DFT results

Compound, Symmetry, Theory, Incompressibility [GPa]
K2EuSiSe5, P21/c, r²SCAN+rVV10, 29
monocalcium aluminate, "P21/m, monoclinic", r2SCAN, 169
AgZnAsS3, "Cc, monoclinic", r2SCAN, 47
YRhGa3Ge, "I4mm, tetragonal", r2SCAN, 96
Li5NAt2, "Immm, orthorhombic", r2SCAN, 23
Na6(PO4)2·H2O, "C2/c, monoclinic", r2SCAN, 53
Ba3Ag2Au, "Cmmm, orthorhombic", r2SCAN, 29
AgPtIrO6, P-31c, r2SCAN, 103
V2GaC, "R-3m, rhombohedral", r2SCAN, 167
Sc2HfNi4Si4, "Immm, orthorhombic", r2SCAN, 163
BaLa2Zn3, "P4/mmm, tetragonal", r2SCAN, 39
Sr2MgRh4Sb3, P-4m2, r2SCAN, 100
MoPd4Pt, "P2/m, monoclinic", r2SCAN, 217
CrPd6Zn, "P4/mmm, tetragonal", r2SCAN, 169
CaYIrPd, "F-43m, cubic", r2SCAN, 98
Sc6Zn2CN, "Fm-3m, cubic", r2SCAN, 106